- La<sub>3</sub>RhAl<sub>3</sub>Sn<sub>2</sub> (space group P-62m), (10-10) surface, 6.4 Å thick film: PBEsol electronic DOS in a window of about ±0.2 eV centered on the Fermi energy 0.886 states/eV per atom
- Y<sub>5</sub>PtTe<sub>4</sub> (space group I4/mmm), (110) surface, 11.9 Å thick film: r2SCAN electronic DOS in a window of about ±0.2 eV centered on the Fermi energy 0.565 states/eV per atom
- Co<sub>2</sub>NiSi<sub>3</sub>, slab model of the (11-20) surface, slab thickness ca. 8 Å, Miller indices {110} in the underlying cubic lattice, Pd substitution at the outermost Co positions: r2SCAN-L electronic DOS in a window of about ±0.2 eV centered on the Fermi energy 0.418 states/eV per atom
- MgZrZn2, (110) film, about 12 Å thick, with Ag for the outermost Mg: LDA electronic DOS in a window of about ±0.2 eV centered on the Fermi energy 0.581 states/eV per atom
- TiCoSn (space group P6<sub>3</sub>/mmc): r2SCAN-L electronic DOS in a window of about ±0.2 eV centered on the Fermi energy 0.840 states/eV per atom
- Ru<sub>4</sub>CuAl<sub>5</sub> (space group P4/mmm): r2SCAN electronic DOS in a window of about ±0.2 eV centered on the Fermi energy 0.538 states/eV per atom
- Ti<sub>3</sub>FeN (space group Cmcm), (110) surface, 11.4 Å thick film: LDA electronic DOS in a window of about ±0.2 eV centered on the Fermi energy 0.795 states/eV per atom
- Ta<sub>4</sub>CN (space group C2/m): HISS electronic DOS in a window of about ±0.2 eV centered on the Fermi energy 0.333 states/eV per atom
- TiMoC, slab model of the (11-20) surface, ~8 Å thick, outermost Ti replaced by Al: PBEsol electronic DOS in a window of about ±0.2 eV centered on the Fermi energy 0.822 states/eV per atom
- Mg3Y3Au2Ga (space group P-62m), (10-10) surface, 6.6 Å film: r2SCAN+SOC electronic DOS in a window of about ±0.2 eV centered on the Fermi energy 0.920 states/eV per atom
- CaPdNiAl<sub>5</sub> (space group Imm2), (010) surface, 10.9 Å thick film: PBEsol electronic DOS in a window of about ±0.2 eV centered on the Fermi energy 0.453 states/eV per atom
- ScPd2In7 (space group I4/mmm), (100) surface, 4.5 Å film: HSE06 electronic DOS in a window of about ±0.2 eV centered on the Fermi energy 0.550 states/eV per atom
- LaRuIn<sub>4</sub> (space group Pmma), (001) surface, 22.2 Å thick film: r2SCAN+SOC electronic DOS in a window of about ±0.2 eV centered on the Fermi energy 0.482 states/eV per atom
- PuRu (space group Pm-3m), (110) surface, 14.1 Å film: LDA (remark: doubtful) electronic DOS in a window of about ±0.2 eV centered on the Fermi energy 2.810 states/eV per atom, spin polarization near the Fermi level 76.37 %, largest on-site spin moment 4.751 μ_B
- MgCoGe (space group P4/nmm): r2SCAN+rVV10 electronic DOS in a window of about ±0.2 eV centered on the Fermi energy 0.470 states/eV per atom
- Au<sub>2</sub>AgZn (space group P4/mmm): r2SCAN electronic DOS in a window of about ±0.2 eV centered on the Fermi energy 0.259 states/eV per atom, average Fermi velocity 11.00 10⁵ m/s
- Ir<sub>3</sub>Ge (space group I4/mcm): PBEsol electronic DOS in a window of about ±0.2 eV centered on the Fermi energy 0.568 states/eV per atom, Voigt–Reuss–Hill shear modulus 124.6 GPa, isotropic Young's modulus in the Voigt–Reuss–Hill (VRH) scheme 329.8 GPa, elastic stiffness c11 490.4 GPa, elastic stiffness c12 210.3 GPa, elastic stiffness c13 227.2 GPa
- Y<sub>3</sub>AlSe<sub>2</sub> (space group Immm): HSE12s electronic DOS in a window of about ±0.2 eV centered on the Fermi energy 0.186 states/eV per atom
- CrMnSe<sub>4</sub> (space group P2/m): rVV10 electronic DOS in a window of about ±0.2 eV centered on the Fermi energy 0.385 states/eV per atom, spin polarization near the Fermi level 62.89 %, Voigt–Reuss–Hill shear modulus 21.11 GPa, isotropic Young's modulus in the Voigt–Reuss–Hill (VRH) scheme 54.86 GPa, largest on-site spin moment 3.035 μ_B, isotropic Poisson ratio (VRH) 0.300
- IrAg<sub>2</sub>Zn<sub>8</sub> (space group Immm), (010) surface, 10.1 Å thick film: HSE06 (remark: doubtful) electronic DOS in a window of about ±0.2 eV centered on the Fermi energy 0.259 states/eV per atom
- WHg<sub>2</sub>TlF<sub>6</sub> (space group Immm), (010) surface, 7.8 Å thick film: PBEsol electronic DOS in a window of about ±0.2 eV centered on the Fermi energy 1.534 states/eV per atom
- Sc<sub>5</sub>IrIn<sub>4</sub> (space group P4/mmm), (110) surface, 6.7 Å thick film: HSE06 (remark: doubtful) electronic DOS in a window of about ±0.2 eV centered on the Fermi energy 0.621 states/eV per atom
- MoCo3Al2 (space group P4/mmm): BLYP electronic DOS in a window of about ±0.2 eV centered on the Fermi energy 0.487 states/eV per atom
- Zr<sub>2</sub>IrP (space group P2<sub>1</sub>/m), (010) surface, 3.8 Å thick film: r2SCAN+rVV10 electronic DOS in a window of about ±0.2 eV centered on the Fermi energy 0.754 states/eV per atom